First-principles data

| compound | symmetry | theory | remark | energy of formation [eV per atom] |
|---|---|---|---|---|
| MoCr3Rh4 | I4/mmm | DFT-PBEsol | not the ground state | -0.1 |
| tetragonal B1 Ba1 Rh1 | P4/nmm | DFT (LDA) | doubtful: it includes the strain energy of another functional's geometry | -0.4 |
| rhombohedral As1 Ga3 In1 P3 | R3m | SevenNet-l3i5 (machine-learned potential) | - | -0.3 |
| hexagonal C3 Mo2 Nb1 | P-62c | SevenNet-l3i5 (machine-learned potential) | - | -0.1 |
| orthorhombic Ca2 O3 S1 Sr2 | Imm2 | DFT (r2SCAN) | - | -2.8 |
| tetragonal Ca1 Ni4 Sb2 | I4/mcm | SevenNet-l3i5 (machine-learned potential) | - | -0.4 |
| rhombohedral Ag1 F2 H1 | R-3m | DFT (r2SCAN) | - | -1.4 |
| MgHg3STe3 | Amm2 | DFT (r2SCAN) | - | -0.4 |
| CaC2N2S2 | C2/c | DFT-PBEsol | - | -0.4 |
| cubic Cu1 Ga1 Hf2 | Fm-3m | r2SCAN+SOC | - | -0.3 |
| hexagonal Br1 Cl1 Cs1 F1 | P6_3mc | DFT-PBEsol | - | -1.5 |
| tetragonal Ga1 Hf2 Ni2 | P4/mbm | hybrid DFT (HSE06) | doubtful: it includes the strain energy of another functional's geometry | -0.6 |